Calculated properties

When gaseous GaMe2(OH) is calculated with PBE0-D3(BJ), the magnitude of the dipole moment is 1.89 D, the highest occupied molecular orbital eigenvalue, ε_HOMO is -7.75 eV, the calculated H-L gap is 7.25 eV, the zero-point vibrational energy is 223.3 kJ/mol, the absolute entropy at 298 K (standard state) is 359 J/(mol K) and the strongest IR band position (harmonic) is 668 cm⁻¹.